Formula & Space group & Case & Theory & Remark & Result \\
\hline
In3Au2P5 & P4/mmm & - & MS1 & - & formation energy 0.23 eV/atom \\
NbIr2Co & Amm2 & - & MACE-MPA-0 (machine-learned potential) & without LO-TO splitting & highest zone-center phonon 202 cm-1 \\
AuCu3 & No. 139 & under uniaxial strain of +4.5% in the [001] direction, other dimensions fixed & GGA-PBEsol & - & density of states within about 0.2 eV of the Fermi level 0.289 states/eV per atom; mean Fermi velocity 10.26 10⁵ m/s; energy relative to the unstrained cell 13.27 meV/atom; uniaxial stress, positive in tension 8.383 GPa \\
vanadium monotelluride & No. 63 & - & WC & - & largest spin moment on one atom 1.880 μB \\
Sr2Pd3ZnGa4 & No. 115 & cell parameters taken from Sr2Au3ZnGa4 & GGA-PBEsol & - & elastic constant C33 85.65 GPa; elastic constant C44 19.56 GPa; Poisson's ratio (Hill average) 0.371; longitudinal speed of sound in a polycrystal 3.581 km/s; transverse speed of sound in a polycrystal 1.623 km/s; elastic Debye temperature 198.6 K \\
In2Ga3Al3N8 & No. 156 & - & GGA-PBEsol & - & calculated smallest direct gap 0.970 eV \\
WTeO6 & No. 147 & - & HLE17 & - & calculated band gap 1.66 eV \\
Pt4NiCd & No. 123 & - & GGA-PBEsol & - & formation energy -0.12 eV/atom \\
Zr3TiO8 & I-42m & +0.8% biaxial strain in the (001) plane & GGA-PBEsol & - & volume 11.0 Å³/atom \\
zinc blende tantalum carbide & - & - & LDA (VWN) & - & density of states within about 0.2 eV of the Fermi level 0.372 states/eV per atom; mean Fermi velocity 6.799 10⁵ m/s \\
HfZr2NbS8 & I4/mmm & - & r²SCAN & - & formation energy -1.26 eV/atom \\
ordered In0.75Ga0.25P & No. 38 & under biaxial strain of +1.5% in the (001) plane & GLLB-SC & - & hole mass (harmonic mean over directions) 0.209 m_e \\
Si4H8N2S2 & No. 15 & - & HSE06+BSE & - & binding energy of the lowest direct exciton 1.191 eV; energy of the lowest bright exciton 3.531 eV; refractive index at 589 nm with excitons 1.977 \\
B6As5Sb & No. 8 & under biaxial strain of -2% in the (001) plane & GGA-PBEsol & - & electron effective mass 0.30 m_e \\
Ca3N2 & P-3m1 & - & r²SCAN & - & volume 17.1 Å³/atom \\
LaCoInGaBi & No. 1 & - & BEEF-vdW & doubtful: it includes the strain energy of another functional's geometry & energy relative to the Pmmm order 67.55 meV/atom \\
Hf2Ti6SiGe3 & No. 5 & - & LDA & - & density of states within about 0.4 eV of the Fermi level 0.655 states/eV per atom \\
TaW4MoN6 & No. 187 & under biaxial strain of +3% in the (11-20) plane & PBEsol+DMFT & - & largest lasting moment of a d shell in the paramagnet 0.150 μB; largest instantaneous moment of a d shell 1.759 μB; mass enhancement of the quasiparticles 1.044 \\
ordered Sn0.25Si0.75O2 & No. 71 & -1.5% axial strain in the [100] direction & HSE06@PBE & - & calculated band gap 5.87 eV \\
LiO2I & No. 63 & - & LDA & doubtful: it relaxed to a cell whose proportions differ from the given one's by over 8% & shear modulus (Hill average) 29.06 GPa; Young's modulus (Hill average) 74.65 GPa; Poisson's ratio (Hill average) 0.284 \\
HfZr2CoNi2Al3 & Amm2 & +2% biaxial strain in the (001) plane & r2SCAN+SOC & - & density of states within about 0.2 eV of the Fermi level 0.647 states/eV per atom; energy relative to the unstrained cell 8.874 meV/atom; mean in-plane stress, positive in tension 4.428 GPa \\
UCo2Ge2 & I4/mmm & +2.4% biaxial strain in the (001) plane & SevenNet-l3i5 (machine-learned potential) & - & energy relative to the unstrained cell 8.253 meV/atom; mean in-plane stress, positive in tension 3.540 GPa \\
In4Sn3PbTe4 & No. 6 & - & r2SCAN+D3(BJ) & - & density 5.822 g/cm³; mean distance to the nearest neighbour 2.824 Å; lattice constant a 7.759 Å; lattice constant b 4.482 Å; lattice constant c 12.83 Å; β of the conventional cell 101.6 ° \\
RuN3O3I & P63mc & - & LAK & doubtful & hole mass (harmonic mean over directions) 3.534 m_e \\